Simulation summary

SrPtIn4 in Cmcm was studied in r2SCAN, where its formation enthalpy equals -0.62 eV atom⁻¹. Within the study of a defect in HSE06 (with r2SCAN's lattice and size correction), interstitial S in MgBeSn2P4 in I-4 is found to have a donor level below the CBM (HSE06) of 1.74 eV and a HSE06 energy separation between the deepest defect level and the nearest band edge of 0.16 eV. Within HSE06, NaMnVO4 in Pnma is found to have a computed Eg of 3.27 eV. In₃PS₃ in Pmn2₁, orthorhombic was studied in r2SCAN+rVV10, where its G-modulus equals 15 GPa and its Young's modulus (Y) equals 39 GPa. Within HSE06, Ta₂Zn₄O₉ in P3̄c1, trigonal is found to have a computed Eg of 4.81 eV. Within r2SCAN, the Ni₃Hf₂Si(101̄2) surface in P6₃/mmc, hexagonal is found to have a ΔE_ads of undissociated H₂O at the r²SCAN level of -1.15 eV. Within the study of doping limits (r2SCAN+rVV10, against HSE06's band edges), Pt₂RbSe₃ in R3̄m, rhombohedral is found to have an E_CBM − E_pin for n-type doping of -0.22 eV. Within r2SCAN, quasi-harmonic to first order, AlZr₂Si in Amm2, orthorhombic is found to have a thermal expansion coefficient along the c axis at 300 K calculated with r2SCAN of 8.2 ppm/°C.